{"formula": "clean Cu(111) surface versus an a-SiO2 surface with 4.1 OH groups per nm²", "case": "initial uptake of HfCl4 after the inhibitor pyridine (100 Pa; a layer with a one-molecule gap in each cell wherever it stays), p_precursor = 10 Pa", "xc": "transition-state theory on rev-vdW-DF2//r2SCAN+rVV10 (no better than guessing on published processes)", "remark": "this method missed its lab check on sticking probabilities; first steps on ideal surfaces, not a film's selectivity; one patch of a glass that a learned potential made; the limits are for a further step that takes 1 s or no time; the slab has a lower form; this approach missed its lab check on selectivity; uptake on Cu(111) is rough", "lower limit of log10 r_uptake(Cu(111)) − log10 r_uptake(SiO2) at 150 °C": -8.7, "lower limit of log10 r_uptake(Cu(111)) − log10 r_uptake(SiO2) at 250 °C": -9.8, "lower limit of log10 r_uptake(Cu(111)) − log10 r_uptake(SiO2) at 350 °C": -10.1, "upper limit of log10(R_Cu(111)/R_SiO2) for uptake at 150 °C": 0.1, "upper limit of log10(R_Cu(111)/R_SiO2) for uptake at 250 °C": 0.4, "upper limit of log10(R_Cu(111)/R_SiO2) for uptake at 350 °C": 0.9}